DFT results

- Sc2GaAlO6 (P21/c): r²SCAN static dielectric constant κ 20.7
- O$_{10}$Si$_{2}$SnSr$_{2}$Zr (P$\bar{1}$, No. 2): r²SCAN static dielectric constant κ 14.3
- Pb2Al6SnSi6O24 (P-3): r²SCAN static dielectric constant κ 16.5
- Gd$_{2}$HfMgO$_{6}$ (Ibca, No. 73): r2SCAN, with HSE06's ε∞ static dielectric constant κ 16.4